Computed values

formula, symmetry, case, method, result
CoBe3Zn2, R-3m, -, GGA-PBEsol, resistivity at 300 K 9.6 μΩ cm
Al2CoMn, No. 123, "double counting: fixed, kelvin: 600", PBEsol+DMFT at 600 K with a fixed double counting, "magnetic ions' share of the states at the poorer edge of the gap by DMFT, taken as 0 if there is no gap or a wide band sets it 0.0 %"
La2Be2O5 (lanthanum beryllate), No. 15, -, r²SCAN, formation energy -3.36 eV per atom
Ca2MgAl3, R-3m, -, r²SCAN, net magnetic moment 0.00 μB per atom
NpLiO4, No. 166, -, r²SCAN, "electronic permittivity 8.36; lowest optical vibration -159 cm⁻¹; highest vibration at Γ, with the longitudinal shift 860 cm⁻¹"
Zr2YS3, No. 194, -, "a learned potential, which relaxed it where DFT didn't", "volume, as a learned potential alone relaxes it 18.37 Å³ per atom; formation energy, as a learned potential alone relaxes it -1.859 eV per atom; energy above rivals, as a learned potential alone relaxes it 162 meV per atom"
Sn2AsI2, No. 164, -, PBEsol with the coupling to phonons, Sommerfeld coefficient γ 10.99 mJ/(mol K²)
AgLiSb, No. 216, -, r²SCAN, width of the clear window above the lowest plasmon 0.44 eV; width of the hyperbolic range of photon energy 0.00 eV; chroma C* 81; lightness L* 81; redness a* 5; yellowness b* 81
Sn3Te2I2, No. 166, -, r2SCAN+rVV10, volume 35.5 Å³ per atom
Li3Br3Cl2O4, No. 3, -, r2SCAN+rVV10, volume 21.5 Å³ per atom
Zn2Ba3As2O2, No. 166, -, G0W0@r2SCAN (with r2SCAN's spin-orbit coupling added), theoretical least direct gap by G0W0 with spin-orbit coupling 1.70 eV; theoretical excess of the least direct gap over the band gap by G0W0 with spin-orbit coupling 0.65 eV
Ba3K3AsP2, No. 189, -, r2SCAN+rVV10, static dielectric constant 35.7
Sr2Pt4As3, I-4m2, -, "r2SCAN, from the optical spectrum", plasma energy of the free electrons 3.11 eV
Pb4B5P5O24, No. 146, -, r²SCAN, static dielectric constant 6.2
MgLa2GeO6, No. 148, -, "r2SCAN, of the electrons alone, at long wavelengths", refractive index 2.094; birefringence 0.040
RbKP3, Fmmm, -, r²SCAN, hole mass in the heaviest direction 1.652 mₑ; holes' distance to the next band at their edge 0.92 eV; complexity factor of the electrons 1.8